DFT results

BaGa2As2 (P2_1/c, no. 14) / r²SCAN / density ρ 5.45 g/cc / ΔE vs. competing phases -29 meV atom⁻¹ / cohesive energy (E_coh) 3.50 eV per atom; vs measured: BaGa2As2 (phase not stated): density = 5.53 g/cm³ (200 K, calculated from X-ray cell)
LiCu3S2 (Pn-3m, no. 224) / r²SCAN / density ρ 5.13 g/cc / ΔE vs. competing phases 72 meV atom⁻¹ / cohesive energy (E_coh) 3.67 eV per atom
TaNb2Ge (P4_2/mmc, no. 131) / r²SCAN / density ρ 10.70 g/cc / ΔE vs. competing phases 94 meV atom⁻¹ / cohesive energy (E_coh) 6.47 eV per atom / total DOS at the Fermi energy 0.97 per eV per atom
Tl2HgI4 (I-42m, no. 121) / r2SCAN+rVV10 / density ρ 6.95 g/cc / ΔE vs. competing phases 15 meV atom⁻¹ / cohesive energy (E_coh) 2.17 eV per atom
ordered SrI1.5Br0.5 (Pmc2_1, no. 26) / r2SCAN+rVV10 / density ρ 4.39 g/cc / cohesive energy (E_coh) 3.67 eV per atom
CaMgGa6B2 (P3m1, no. 156) / r²SCAN / density ρ 5.03 g/cc / ΔE vs. competing phases 293 meV atom⁻¹ / cohesive energy (E_coh) 3.33 eV per atom / total DOS at the Fermi energy 0.30 per eV per atom
ordered Rb0.25Li0.75Cl (Pmmm, no. 47) / r2SCAN+rVV10 / density ρ 2.45 g/cc / ΔE vs. competing phases 45 meV atom⁻¹ / cohesive energy (E_coh) 3.49 eV per atom
ThCu2Sb2 (P-3m1, no. 164) / r²SCAN / density ρ 8.50 g/cc / ΔE vs. competing phases 117 meV atom⁻¹ / cohesive energy (E_coh) 4.23 eV per atom / total DOS at the Fermi energy 0.09 per eV per atom
ThNBr (P4/nmm) / r²SCAN / density ρ 8.02 g/cc / ΔE vs. competing phases -332 meV atom⁻¹ / cohesive energy (E_coh) 6.26 eV per atom
Ba5Zr2O9 (P2/c, no. 13) / r²SCAN / density ρ 5.95 g/cc / ΔE vs. competing phases 24 meV atom⁻¹ / cohesive energy (E_coh) 6.22 eV per atom
K2ZnOS (Fmmm, no. 69) / r²SCAN / density ρ 2.56 g/cc / cohesive energy (E_coh) 3.08 eV per atom
δ1-MoN / r²SCAN / density ρ 9.06 g/cc / cohesive energy (E_coh) 5.62 eV per atom / total DOS at the Fermi energy 0.53 per eV per atom; vs measured: MoN (hexagonal): density = 9.2 g/cm³ (298 K)
CaMgAg (Pnma) / r²SCAN / density ρ 3.84 g/cc / ΔE vs. competing phases -18 meV atom⁻¹ / cohesive energy (E_coh) 2.49 eV per atom / total DOS at the Fermi energy 0.50 per eV per atom
CsSr(N3)Cl2 (Pm, no. 6) / r2SCAN+rVV10 / density ρ 2.78 g/cc / ΔE vs. competing phases 98 meV atom⁻¹ / cohesive energy (E_coh) 4.19 eV per atom
ZrZnAl2 (I4/mmm, no. 139) / r²SCAN / density ρ 5.10 g/cc / ΔE vs. competing phases 96 meV atom⁻¹ / cohesive energy (E_coh) 4.01 eV per atom / total DOS at the Fermi energy 0.32 per eV per atom
AgBiP2S6 (P2_1, no. 4) / r²SCAN / density ρ 4.21 g/cc / ΔE vs. competing phases 17 meV atom⁻¹ / cohesive energy (E_coh) 3.29 eV per atom
(NF4)(HF2) (I-4m2) / rev-vdW-DF2 / density ρ 2.03 g/cc / ΔE vs. competing phases 41 meV atom⁻¹
NbTc (Fd-3m, no. 227) / r²SCAN / density ρ 9.96 g/cc / ΔE vs. competing phases 263 meV atom⁻¹ / cohesive energy (E_coh) 6.51 eV per atom / total DOS at the Fermi energy 0.77 per eV per atom
Th2PdC2 (I4/mmm, no. 139) / r²SCAN / density ρ 10.75 g/cc / ΔE vs. competing phases -9 meV atom⁻¹ / cohesive energy (E_coh) 6.81 eV per atom / total DOS at the Fermi energy 0.21 per eV per atom
Zn2Pt3O8 (P63mc) / r²SCAN / density ρ 9.53 g/cc / ΔE vs. competing phases 26 meV atom⁻¹ / cohesive energy (E_coh) 4.21 eV per atom
AcNbO4 (I41/a) / r²SCAN / density ρ 6.94 g/cc / cohesive energy (E_coh) 6.98 eV per atom
Sr7Tl6I2 (I4/mmm) / r2SCAN+rVV10 / density ρ 6.81 g/cc / ΔE vs. competing phases 36 meV atom⁻¹ / cohesive energy (E_coh) 2.82 eV per atom / total DOS at the Fermi energy 0.40 per eV per atom
ZrCuSi (P6_3/mmc, no. 194) / r²SCAN / density ρ 6.41 g/cc / cohesive energy (E_coh) 5.42 eV per atom / total DOS at the Fermi energy 0.463 per eV per atom
Cu2ZrCl6 (P-1, no. 2) / r2SCAN+D4 / density ρ 3.50 g/cc / ΔE vs. competing phases 11 meV atom⁻¹
SrCu2Si (R-3m) / r²SCAN / density ρ 5.16 g/cc / cohesive energy (E_coh) 3.88 eV per atom / total DOS at the Fermi energy 0.30 per eV per atom
SrSn2Br2F4 (I4/mmm, no. 139) / r2SCAN+rVV10 / density ρ 5.31 g/cc / ΔE vs. competing phases 24 meV atom⁻¹ / cohesive energy (E_coh) 4.22 eV per atom
Pt2TiGa (P6_3/mmc, no. 194) / r2SCAN+rVV10 / density ρ 13.30 g/cc / ΔE vs. competing phases -4 meV atom⁻¹ / cohesive energy (E_coh) 5.94 eV per atom / total DOS at the Fermi energy 0.46 per eV per atom
LiBaAuBiAs (P4/nmm, no. 129) / r²SCAN / density ρ 8.09 g/cc / ΔE vs. competing phases 22 meV atom⁻¹ / cohesive energy (E_coh) 3.26 eV per atom / total DOS at the Fermi energy 0.19 per eV per atom
Ti5Ru4Cu4 (I4/mmm, no. 139) / r²SCAN / density ρ 8.37 g/cc / ΔE vs. competing phases 35 meV atom⁻¹ / cohesive energy (E_coh) 5.45 eV per atom / total DOS at the Fermi energy 0.36 per eV per atom
BaGeP2S6 (Pc, no. 7) / r2SCAN+rVV10 / density ρ 3.15 g/cc / ΔE vs. competing phases 17 meV atom⁻¹ / cohesive energy (E_coh) 4.02 eV per atom
LiNbIrIn (F-43m) / r²SCAN / density ρ 10.65 g/cc / ΔE vs. competing phases -42 meV atom⁻¹ / cohesive energy (E_coh) 4.91 eV per atom
Nb3GeH (P4_2/mmc, no. 131) / r²SCAN / density ρ 8.21 g/cc / ΔE vs. competing phases 74 meV atom⁻¹ / cohesive energy (E_coh) 5.45 eV per atom / total DOS at the Fermi energy 0.28 per eV per atom